Simulation summary

Q: What does r2SCAN give for RhMn2NiSe8 in C2/m (remark: not the ground state)?
A: The total magnetic moment per atom is 0.5 μ_B/atom.

Task: estimate the r2SCAN result for Ba4Ca4Zn3Cd in Cm.
Answer: near-Fermi-level density of states (DOS, window half-width ≈ 0.4 eV) 0.931 states/eV per atom and mixing energy relative to BaCaZn and BaCaCd in the Cmcm structure 4.321 meV/atom